Calculations on the aqueous cleavage of the Si-H bond of SiH(SiH3)(OH)-H (a cluster model of silicon) by OH⁻ (3 further explicit waters, etchant at 1 mol/L, associative path) with LC-ωPBE-D3(BJ)/SMD//B3LYP-D4 (remark: this method missed its lab check; the change with temperature is unreliable) yield a log10(k$_{Eyring}$/s⁻¹) per bond at 80 °C with 1 mol/L etchant of 4.2.
With ωB97M-V/C-PCM//B3LYP-D4, we obtain for H$_{3}$O⁺-assisted hydrolysis of SiH(OH)$_{2}$–GeH$_{3}$ (a cluster mimicking SiGe) at the Si–Ge bond in water (3 additional explicit water molecules, 1 M etchant, direct pathway without adduct formation) (remark: this method missed its lab check; the change with temperature is unreliable; probably too high, as the hydronium must stay beside the bond; ωB97M-V's barriers for Ge and SiGe are far above those from measured etch rates) a log10(k$_{Eyring}$/s⁻¹) per bond at 80 °C with 1 mol/L etchant of -9.3 and a log10(k$_{Eyring}$/s⁻¹) per bond at 160 °C with 1 mol/L etchant of -7.1.
Calculations on Si–O bond cleavage in SiH$_{2}$(OSiH$_{3}$)–OSiH$_{3}$ (hydrogen silsesquioxane cluster model) by F⁻ in aqueous solution (3 added explicit waters, c(etchant) = 1 mol/L, along the associative path) with ωB97M-V/C-PCM//B3LYP-D4 (remark: this method missed its lab check; the change with temperature is unreliable; rough, as its top isn't a saddle) yield a log10(k$_{Eyring}$/s⁻¹) per bond at 80 °C with 1 mol/L etchant of 1.2.
With LC-ωPBE-D3(BJ)/SMD//B3LYP-D4, we obtain for the cleavage by aqueous HF of the Ti–N bond in a Ti(OH)$_{3}$-NHTi(OH)$_{3}$ cluster modeling the oxidized surface of titanium nitride (3 additional explicit waters, etchant concentration 1 mol/L, via initial coordination of the entering group to the metal) (remark: this method missed its lab check; the change with temperature is unreliable; rough, as its top isn't a saddle; the metal has fewer neighbors than in many solids, so may react far more easily than its film; the metal may hold too few waters; ωB97M-V's barriers on metals are below measured ones; forms with a further bridge, which can be much lower, were left out) a log10(k$_{Eyring}$/s⁻¹) per bond at 80 °C with 1 mol/L etchant of 9.0.
With PBE0-D3(BJ)/SMD//B3LYP-D4, we obtain for H$_{3}$O⁺-assisted hydrolysis of In(OH)F(H$_{2}$O)–NHIn(OH)$_{2}$(H$_{2}$O) (a cluster mimicking InN) at the In–N bond in water (3 extra explicit H2O, [etchant] = 1 M, hydrolysis pathway) (remark: this method missed its lab check; the metal has fewer neighbors than in many solids, so may react far more easily than its film; the metal may hold too few waters; ωB97M-V's barriers on metals are below measured ones; forms with a further bridge, which can be much lower, were left out) a log10(k$_{Eyring}$/s⁻¹) per bond at 25 °C with 1 mol/L etchant of 0.2.
With ωB97M-V/C-PCM//B3LYP-D4, we obtain for the aqueous cleavage of the Si-O bond of Si(OSiH3)(OH)2-OSiH3 (a cluster model of SiO2) by water (4 further explicit waters, in pure water, associative path) (remark: this method missed its lab check; the change with temperature is unreliable) a per-bond log10 TST rate (rate in s⁻¹) in water alone at T = 80 °C of -2.7 and a per-bond log10 TST rate (rate in s⁻¹) in water alone at T = 160 °C of -2.0.
With r2SCAN-D4/SMD//B3LYP-D4, we obtain for the aqueous oxidation of the Si-H bond of SiH2(GeH3)-H (a cluster model of SiGe) by H2O2 with HCl (3 further explicit waters, etchant at 1 mol/L, its parts already together, one-step oxidation) (remark: this method missed its lab check; the change with temperature is unreliable) a per-bond log10 TST rate (rate in s⁻¹) for 1 M preassociated etchant at T = 80 °C of -1.1.
Calculations on Si-O bond breaking by HF$_{2}$⁻(aq) in SiGe modeled as a SiH(GeH$_{3}$)$_{2}$-OH cluster (3 added explicit waters, c(etchant) = 1 mol/L, along the associative path) with LC-ωPBE-D3(BJ)/SMD//B3LYP-D4 (remark: this method missed its lab check; the change with temperature is unreliable) yield a log10(k$_{Eyring}$/s⁻¹) per bond at 80 °C with 1 mol/L etchant of 2.0.
With PBE0-D3(BJ)/SMD//B3LYP-D4, we obtain for the acidic hydrolysis of SiH$_{3}$-OH at the Si-O bond by H$_{3}$O⁺ in aqueous solution (3 added explicit waters, c(etchant) = 1 mol/L, along the associative path) (remark: this method missed its lab check; the change with temperature is unreliable; probably too high, as the hydronium must stay beside the bond) a log10(k$_{Eyring}$/s⁻¹) per bond at 80 °C with 1 mol/L etchant of 4.8 and a log10(k$_{Eyring}$/s⁻¹) per bond at 160 °C with 1 mol/L etchant of 4.9.
Calculations on the aqueous cleavage of the Si-As bond of SiH2(OH)-AsH2 (a cluster model of arsenic-doped silicon) by F⁻ with NH4⁺ (3 further explicit waters, etchant at 1 mol/L, its parts already together, associative path) with r2SCAN-D4/SMD//B3LYP-D4 (remark: this method missed its lab check; the change with temperature is unreliable) yield a per-bond log10 TST rate (rate in s⁻¹) for 1 M preassociated etchant at T = 80 °C of 5.7.
Calculations on Si-N bond breaking by HF$_{2}$⁻(aq) in SiCN modeled as a Si(OH)$_{3}$-N(CH$_{3}$)SiH$_{3}$ cluster (3 added explicit waters, c(etchant) = 1 mol/L, along the associative path) with LC-ωPBE-D3(BJ)/SMD//B3LYP-D4 (remark: this method missed its lab check; the change with temperature is unreliable; ωB97M-V's Si-N barriers are far below those from measured etch rates) yield a log10(k$_{Eyring}$/s⁻¹) per bond at 80 °C with 1 mol/L etchant of 2.8.
With LC-ωPBE-D3(BJ)/SMD//B3LYP-D4, we obtain for the aqueous cleavage of the Si-C bond of Si(OH)2-CH2 in the ring Si(OH)2CH2(SiH2CH2) (a cluster model of SiC or SiCO) by F⁻ (3 further explicit waters, etchant at 1 mol/L, associative path) (remark: this method missed its lab check; the change with temperature is unreliable) a log10(k$_{Eyring}$/s⁻¹) per bond at 80 °C with 1 mol/L etchant of -1.6.